| Crystal | Space group | Case | Theory | Remark | Result |
|---|---|---|---|---|---|
| VTl<sub>2</sub>Cl<sub>3</sub>F<sub>3</sub> | Fmm2 | - | DFT-PBEsol | - | largest local magnetic moment (spin contribution) 0.923 Bohr magnetons |
| Bi<sub>3</sub>In<sub>8</sub>P<sub>5</sub> | C2 | - | DFT-r2SCAN | doubtful: the cell and its end members may not have kept one structure | mixing energy relative to InBi and InP in the P42/mnm structure 80.67 meV/atom |
| (010) AlAg<sub>2</sub>Te<sub>3</sub> surface | Cc | 13.3 Å slab | DFT-PBEsol | - | surface formation energy 0.39 J m⁻² |
| MoTa<sub>2</sub>Ti | Immm | zirconium-on-tantalum substitution, substituted fraction x = 1/18 | DFT-r2SCAN | - | unit-cell edge length a 3.257 Å; unit-cell parameter b 4.637 Å; length of lattice vector c 9.127 Å; average bond length at the dopant site (14 nearest neighbors) 3.040 Å; relative variation of the volume per atom 0.708 % |